Formula & Space group & System & Functional & Result \\
\hline
TiAu4Al & Cmmm & - & r2SCAN+SOC & density of states within about 0.2 eV of the Fermi level 0.232 states/eV per atom \\
CdMoN2 & P63/mmc & - & AM05 & density of states within about 0.2 eV of the Fermi level 0.137 states/eV per atom \\
CaLaAuNi & Amm2 & - & DFT (LDA) & density of states within about 0.2 eV of the Fermi level 0.677 states/eV per atom; mean Fermi velocity 4.040 10⁵ m/s \\
Ca2ZrFeO6 & Fm-3m & on the lattice of Ba2ZrFeO6 & vdW-DF & density of states within about 0.2 eV of the Fermi level 0.474 states/eV per atom; spin polarisation near the Fermi level -23.11 %; largest spin moment on one atom 2.730 μB \\
Hf3PdAg2 & P4/mmm & - & DFT-PBEsol & density of states within about 0.2 eV of the Fermi level 1.108 states/eV per atom; Drude plasma energy (mean over directions) 4.539 eV; Drude plasma energy (in the basal plane) 4.836 eV; Drude plasma energy (along c) 3.877 eV; resistivity times mean free path, ρλ (mean over directions) 9.084 10⁻¹⁶ Ω m²; resistivity times mean free path, ρλ (in the basal plane) 8.102 10⁻¹⁶ Ω m² \\
HfNi2Ga & Fm-3m & on the lattice of TiNi2Ga & TPSS & density of states within about 0.2 eV of the Fermi level 0.661 states/eV per atom; mean Fermi velocity 3.541 10⁵ m/s; largest spin moment on one atom 0.000 μB \\
ordered Sn0.875Si0.125 & I-42m & - & DFT-r2SCAN & density of states within about 0.2 eV of the Fermi level 0.472 states/eV per atom \\
Ba2MoO4 & I4/mmm & - & DFT-HSE06 & density of states within about 0.2 eV of the Fermi level 0.236 states/eV per atom \\
Cu2HgPbS4 & I-42m & - & r2SCAN+SOC & density of states within about 0.2 eV of the Fermi level 0.229 states/eV per atom \\
PdAuAgGa & I-4m2 & - & LDA (VWN) & density of states within about 0.2 eV of the Fermi level 0.419 states/eV per atom; mean Fermi velocity 7.576 10⁵ m/s \\
NiBi2 & C2/m & +2.4% uniaxial strain along [001], other dimensions held & HISS & density of states within about 0.2 eV of the Fermi level 0.350 states/eV per atom; energy relative to the unstrained cell 3.416 meV/atom; uniaxial stress, positive in tension 1.837 GPa \\
Nb2MoAl & P42/mmc & - & DFT-PBEsol & density of states within about 0.2 eV of the Fermi level 1.144 states/eV per atom \\